Formula	Space group	Theory	Result
ZrPd2Cu	Pmmn	r2SCAN meta-GGA	ε2 at 0.5 eV excluding the intraband (Drude) term 28; ε2 at 0.75 eV excluding the intraband (Drude) term 28; ε2 at 1 eV excluding the intraband (Drude) term 20; ε2 at 1.25 eV excluding the intraband (Drude) term 16; ε2 at 1.5 eV excluding the intraband (Drude) term 16; ε2 at 2 eV excluding the intraband (Drude) term 20
Ba2Cu2Zn15	R-3m	r2SCAN meta-GGA	ε2 at 3 eV excluding the intraband (Drude) term 11; ε2 at 5 eV excluding the intraband (Drude) term 4.0
La2YAg2	P4/mbm	r2SCAN meta-GGA	ε2 at 3 eV excluding the intraband (Drude) term 6.6; ε2 at 5 eV excluding the intraband (Drude) term 4.0
Pd2AuZn3	P4/mmm	r2SCAN meta-GGA	ε2 at 3 eV excluding the intraband (Drude) term 6.0; ε2 at 5 eV excluding the intraband (Drude) term 5.7
Mg3Zn	Cmcm	r2SCAN meta-GGA	ε2 at 0.5 eV excluding the intraband (Drude) term 112; ε2 at 0.75 eV excluding the intraband (Drude) term 79; ε2 at 1 eV excluding the intraband (Drude) term 97; ε2 at 1.25 eV excluding the intraband (Drude) term 58; ε2 at 1.5 eV excluding the intraband (Drude) term 43; ε2 at 2 eV excluding the intraband (Drude) term 18
YZrRh2	P4/mmm	r2SCAN meta-GGA	ε2 at 0.5 eV excluding the intraband (Drude) term 52; ε2 at 0.75 eV excluding the intraband (Drude) term 32; ε2 at 1 eV excluding the intraband (Drude) term 23; ε2 at 1.25 eV excluding the intraband (Drude) term 20; ε2 at 1.5 eV excluding the intraband (Drude) term 15; ε2 at 2 eV excluding the intraband (Drude) term 11
Hf2ZrCo3	Cmmm	r2SCAN meta-GGA	ε2 at 3 eV excluding the intraband (Drude) term 19; ε2 at 5 eV excluding the intraband (Drude) term 13
MgIr5Ga4	P4/mmm	r2SCAN meta-GGA	ε2 at 0.5 eV excluding the intraband (Drude) term 29; ε2 at 0.75 eV excluding the intraband (Drude) term 23; ε2 at 1 eV excluding the intraband (Drude) term 21; ε2 at 1.25 eV excluding the intraband (Drude) term 22; ε2 at 1.5 eV excluding the intraband (Drude) term 22; ε2 at 2 eV excluding the intraband (Drude) term 16
Au4GaGe	P4/mmm	r2SCAN meta-GGA	ε2 at 3 eV excluding the intraband (Drude) term 8.0; ε2 at 5 eV excluding the intraband (Drude) term 5.0
Ca2Pt4Ga3	Cmce	r2SCAN meta-GGA	ε2 at 3 eV excluding the intraband (Drude) term 11; ε2 at 5 eV excluding the intraband (Drude) term 5.7
Sc3Co2Ge7	Cmmm	r2SCAN meta-GGA	ε2 at 3 eV excluding the intraband (Drude) term 17; ε2 at 5 eV excluding the intraband (Drude) term 11
Y3Pd2Ge4	C2/m	r2SCAN meta-GGA	ε2 at 0.5 eV excluding the intraband (Drude) term 42; ε2 at 0.75 eV excluding the intraband (Drude) term 39; ε2 at 1 eV excluding the intraband (Drude) term 27; ε2 at 1.25 eV excluding the intraband (Drude) term 24; ε2 at 1.5 eV excluding the intraband (Drude) term 21; ε2 at 2 eV excluding the intraband (Drude) term 15
CaIrSn5	P4/mmm	r2SCAN meta-GGA	ε2 at 3 eV excluding the intraband (Drude) term 17; ε2 at 5 eV excluding the intraband (Drude) term 7.0
Nb4NiBi2	I4/mcm	r2SCAN meta-GGA	ε2 at 3 eV excluding the intraband (Drude) term 20; ε2 at 5 eV excluding the intraband (Drude) term 12
YCuP	P-6m2	r2SCAN meta-GGA	ε2 at 0.5 eV excluding the intraband (Drude) term 0.00; ε2 at 0.75 eV excluding the intraband (Drude) term 0.00; ε2 at 1 eV excluding the intraband (Drude) term 0.05; ε2 at 1.25 eV excluding the intraband (Drude) term 0.76; ε2 at 1.5 eV excluding the intraband (Drude) term 4.1; ε2 at 2 eV excluding the intraband (Drude) term 17
Hf6CoGe2	P-62m	r2SCAN meta-GGA	ε2 at 0.5 eV excluding the intraband (Drude) term 63; ε2 at 0.75 eV excluding the intraband (Drude) term 42; ε2 at 1 eV excluding the intraband (Drude) term 26; ε2 at 1.25 eV excluding the intraband (Drude) term 22; ε2 at 1.5 eV excluding the intraband (Drude) term 23; ε2 at 2 eV excluding the intraband (Drude) term 20
Sn4AsTe2Se	P2/m	r2SCAN+rVV10	ε2 at 0.5 eV excluding the intraband (Drude) term 32; ε2 at 0.75 eV excluding the intraband (Drude) term 9.6; ε2 at 1 eV excluding the intraband (Drude) term 10; ε2 at 1.25 eV excluding the intraband (Drude) term 33; ε2 at 1.5 eV excluding the intraband (Drude) term 65; ε2 at 2 eV excluding the intraband (Drude) term 47
Ba3Mg4Ga4	Immm	r2SCAN meta-GGA	ε2 at 0.5 eV excluding the intraband (Drude) term 50; ε2 at 0.75 eV excluding the intraband (Drude) term 34; ε2 at 1 eV excluding the intraband (Drude) term 22; ε2 at 1.25 eV excluding the intraband (Drude) term 17; ε2 at 1.5 eV excluding the intraband (Drude) term 19; ε2 at 2 eV excluding the intraband (Drude) term 23
Rh4Ge3Sb	Pm	r2SCAN meta-GGA	ε2 at 0.5 eV excluding the intraband (Drude) term 13; ε2 at 0.75 eV excluding the intraband (Drude) term 11; ε2 at 1 eV excluding the intraband (Drude) term 10; ε2 at 1.25 eV excluding the intraband (Drude) term 13; ε2 at 1.5 eV excluding the intraband (Drude) term 18; ε2 at 2 eV excluding the intraband (Drude) term 22
La2Sc2Si2C	I4/mmm	r2SCAN meta-GGA	ε2 at 3 eV excluding the intraband (Drude) term 10; ε2 at 5 eV excluding the intraband (Drude) term 6.8
ZrAl7	Fm-3m	r2SCAN meta-GGA	ε2 at 0.5 eV excluding the intraband (Drude) term 159; ε2 at 0.75 eV excluding the intraband (Drude) term 88; ε2 at 1 eV excluding the intraband (Drude) term 85; ε2 at 1.25 eV excluding the intraband (Drude) term 40; ε2 at 1.5 eV excluding the intraband (Drude) term 30; ε2 at 2 eV excluding the intraband (Drude) term 18
La3Ni7Ga4	C2/m	r2SCAN meta-GGA	ε2 at 3 eV excluding the intraband (Drude) term 13; ε2 at 5 eV excluding the intraband (Drude) term 6.9
Y3IrC4	Immm	r2SCAN meta-GGA	ε2 at 0.5 eV excluding the intraband (Drude) term 8.5; ε2 at 0.75 eV excluding the intraband (Drude) term 8.0; ε2 at 1 eV excluding the intraband (Drude) term 9.9; ε2 at 1.25 eV excluding the intraband (Drude) term 13; ε2 at 1.5 eV excluding the intraband (Drude) term 12; ε2 at 2 eV excluding the intraband (Drude) term 9.7
Pt12Ga3Sn	P4/mmm	r2SCAN meta-GGA	ε2 at 3 eV excluding the intraband (Drude) term 17; ε2 at 5 eV excluding the intraband (Drude) term 7.6
Nb2NiSi2	Immm	r2SCAN meta-GGA	ε2 at 3 eV excluding the intraband (Drude) term 16; ε2 at 5 eV excluding the intraband (Drude) term 9.7
La8GeBi3Te4	R-3m	r2SCAN+rVV10	ε2 at 3 eV excluding the intraband (Drude) term 9.0; ε2 at 5 eV excluding the intraband (Drude) term 9.8
Mg2Ag3Al	Cmmm	r2SCAN meta-GGA	ε2 at 3 eV excluding the intraband (Drude) term 8.3; ε2 at 5 eV excluding the intraband (Drude) term 2.1
LaBiSb2	P4/mmm	r2SCAN+rVV10	ε2 at 3 eV excluding the intraband (Drude) term 14; ε2 at 5 eV excluding the intraband (Drude) term 6.3
La2Au4GeSi3	P-4m2	r2SCAN meta-GGA	ε2 at 0.5 eV excluding the intraband (Drude) term 53; ε2 at 0.75 eV excluding the intraband (Drude) term 42; ε2 at 1 eV excluding the intraband (Drude) term 30; ε2 at 1.25 eV excluding the intraband (Drude) term 19; ε2 at 1.5 eV excluding the intraband (Drude) term 15; ε2 at 2 eV excluding the intraband (Drude) term 21
Sc3CuAl3Ge2	P-62m	r2SCAN meta-GGA	ε2 at 0.5 eV excluding the intraband (Drude) term 27; ε2 at 0.75 eV excluding the intraband (Drude) term 18; ε2 at 1 eV excluding the intraband (Drude) term 23; ε2 at 1.25 eV excluding the intraband (Drude) term 29; ε2 at 1.5 eV excluding the intraband (Drude) term 29; ε2 at 2 eV excluding the intraband (Drude) term 25
SnS	Amm2	r2SCAN+rVV10	ε2 at 3 eV excluding the intraband (Drude) term 16; ε2 at 5 eV excluding the intraband (Drude) term 8.5
Mn6CoRh	P4/mmm	r2SCAN meta-GGA	ε2 at 0.5 eV excluding the intraband (Drude) term 22; ε2 at 0.75 eV excluding the intraband (Drude) term 17; ε2 at 1 eV excluding the intraband (Drude) term 22; ε2 at 1.25 eV excluding the intraband (Drude) term 35; ε2 at 1.5 eV excluding the intraband (Drude) term 42; ε2 at 2 eV excluding the intraband (Drude) term 33